First-principles data

With SevenNet-0 (machine-learned potential), we obtain for Cd substituting for In in InGa2PAs2 (P3m1) (1 in 4) a substitution energy of 0.39 eV.
With AM05, we obtain for In<sub>Zn</sub> in Al4 Pd1 Zn1 (I222, #23) (-1.2% biaxial strain in the (100) plane, 1/4 doping) (remark: doubtful: it includes the strain energy of another functional's geometry) a substitution energy of 1.29 eV.
With DFT (PBE), we obtain for Cd substituting for Li in NaLiN2O6 (R-3) (1 in 4) a substitution energy of 3.42 eV.
With DFT (PBE), we obtain for S<sub>N</sub> (next to 2 Ge and 1 Si) in ordered Ge<sub>1.5</sub>Si<sub>1.5</sub>N<sub>4</sub> (R3, #146) (sublattice concentration 1/16) (remark: doubtful) a substitution energy of 3.60 eV.
Calculations on Sb<sub>As</sub> in As2 Ba1 Cu2 (I4/mmm, #139) (sublattice concentration 1/10) with DFT (PBEsol) yield a substitution energy of 0.27 eV.
Calculations on Cd<sub>Ga</sub> in Al1 Ga1 O3 (R3c, #161) (sublattice concentration 1/8) with DFT (PBE) yield a substitution energy of 4.25 eV.
Calculations on Sn<sub>P</sub> in As2 Ga3 P1 (P3m1, #156) (sublattice concentration 1/4) with PET-OMAD-S+D3(BJ) (machine-learned potential) yield a substitution energy of 1.64 eV.
Calculations on P<sub>S</sub> (next to 1 Sn and 2 Zr) in S4 Sn1 Zr1 (Imma, #74) (sublattice concentration 1/16) with PBE+rVV10L (remark: doubtful: it includes the strain energy of another functional's geometry) yield a substitution energy of 2.37 eV.
With DFT (PBEsol), we obtain for Co<sub>Mn</sub> in LMP (I-4, #82) (sublattice concentration 1/5) a substitution energy of 1.72 eV.
Calculations on Ru<sub>Ti</sub> in beta-titanium(III) chloride (sublattice concentration 1/6) with rev-vdW-DF2 yield a substitution energy of 3.99 eV.
With DFT (PBEsol), we obtain for Co substituting for Ag in RbAgO (I4/mmm) (1 in 12) a substitution energy of -0.02 eV.
With DFT (PBE), we obtain for vanadium at the Ti position in C1 N1 Ti2 (R-3m, #166) (sublattice concentration 1/14) a substitution energy of 1.22 eV.